La2Sb4Sn (P-4m2) was studied in r²SCAN+rVV10, where its mean La Bader volume equals 23.8 Å³, its mean Sn Bader volume equals 32.5 Å³ and its mean Sb Bader volume equals 35.3 Å³. mitrofanovite Pt3Te4 (R-3m) was studied in r²SCAN+rVV10, where its mean Pt Bader volume equals 20.2 Å³ and its mean Te Bader volume equals 26.3 Å³. Within r²SCAN, AgCuY2 (Amm2) is found to have a mean Y Bader volume of 17.9 Å³, a mean Cu Bader volume of 26.8 Å³ and a mean Ag Bader volume of 30.1 Å³. SrCaAu2Sb2 (P-3m1) was studied in r²SCAN+rVV10, where its mean Sr Bader volume equals 19.7 Å³, its mean Ca Bader volume equals 14.3 Å³, its mean Au Bader volume equals 29.3 Å³ and its mean Sb Bader volume equals 32.7 Å³. As2Ni (Pbca) was studied in r²SCAN, where its mean Ni Bader volume equals 11.6 Å³ and its mean As Bader volume equals 18.2 Å³. Within r²SCAN+rVV10, Cl6GeRb2Sr (P21/c) is found to have a mean Rb Bader volume of 28.4 Å³, a mean Sr Bader volume of 18.4 Å³, a mean Ge Bader volume of 16.2 Å³ and a mean Cl Bader volume of 34.9 Å³. Within r²SCAN+rVV10, Br8H2NpTl (P-1) is found to have a mean Tl Bader volume of 33.1 Å³, a mean Np Bader volume of 18.4 Å³, a mean H Bader volume of 5.5 Å³ and a mean Br Bader volume of 38.7 Å³. CoIrSn4 (P4/mmm) was studied in r²SCAN, where its mean Co Bader volume equals 15.3 Å³, its mean Ir Bader volume equals 23.9 Å³ and its mean Sn Bader volume equals 20.9 Å³.